## amorphous In-Ga-Zn oxide (In:Ga:Zn = 1:4:1), O atom (bonded to 1 In and 2 Ga; 3.08 Å from the defect) at an O vacancy (charge +2; the missing O was bonded to 3 Ga; nearest metals Ga at 2.3 Å, Ga at 2.3 Å, Ga at 2.9 Å, Zn at 3.0 Å and Ga at 3.0 Å)
r2SCAN results
remark: not checked against measurements; a learned potential made the glass; includes a lasting rearrangement of the glass; without the cell's charged background, about 0.2 eV higher per unit of positive charge; with the core hole its sign may differ
O 1s BE shift (initial state only) vs. mean O BE of the defect-free film: 0.46 eV
initial-state contribution to the O 1s binding energy shift, referenced to the same atom with no defect present: 0.11 eV

## Zn_Hf defect near the interface between amorphous HfO2 and the amorphous In3GaZn2O8 beneath it, interface 1, depth 2.0 Å into a-HfO2, 8 oxygen neighbors
r2SCAN results
remark: one site in one model; a metastable level in HSE06; includes a wider rearrangement of the stack; not converged with the cell's size; the same calculation in HSE06 missed its lab check
thermodynamic transition level ε(-1/-2) relative to the valence band maximum of amorphous In3GaZn2O8: 0.45 eV